First-principles data

CdS₄Te₂Zn₅ in R3; DFT (r2SCAN); volume per atom 23 Å3/atom
SiTe3 in P4/mmm; r²SCAN+SOC (remark: doubtful); electronic density of states near the Fermi level (within about 0.2 eV) 0.463 states/eV per atom
MgPb₂SSe₂ in I4mm; DFT (PBEsol); formation enthalpy -0.7 eV per atom
Cu₂HgSSe₃Si in Cm; PET-MAD-S 1.6 (machine-learned potential); volume per atom 22 Å3/atom